r2SCAN+rVV10//rev-vdW-DF2 predicts that RuH(PF3)4* → Ru(PF3)4* + H* on Ru(0001) (remark: the same calculation in rev-vdW-DF2 missed its lab check; a bond is so stretched that an adsorbate may be little more than its pieces; the barrier may be too low, as DFT didn't follow the whole path) has a barrier height from the adsorbed reactant to the transition state of 0.41 eV.

rev-vdW-DF2 gives CH2CH2I* → CH2ICH* + H* on Mo(110) (remark: this method missed its lab check; a reactant or product has no intact minimum) a barrier height from the adsorbed reactant to the transition state of 0.49 eV.